[HSE06 hybrid DFT] Rh2PdZn3 (space group P4/mmm): computed band gap = 0.00 eV
[HSE06 hybrid DFT] WHg2TlF6 (space group Immm), (010) surface, 7.8 Å film: computed band gap = 0.00 eV
[HSE06 hybrid DFT] TiTa2Si2 (space group P4/mbm): computed band gap = 0.00 eV
[HSEsol] MgAg3Ga3 (space group R-3m), (10-11) surface, 12.6 Å film: computed band gap = 0.00 eV
[HISS] SrCa4O5 (space group C2/m): computed band gap = 6.01 eV
[PBEsol+D3(BJ)] Ga6Se5S (space group Cm), 2D sheet, 1 layer: computed band gap = 2.04 eV
[HSE06 hybrid DFT] ZrCuSi (space group Pnma), (001) surface, 7.2 Å film: computed band gap = 0.00 eV
[HSE06 hybrid DFT] SrCaSn (space group F-43m): computed band gap = 1.07 eV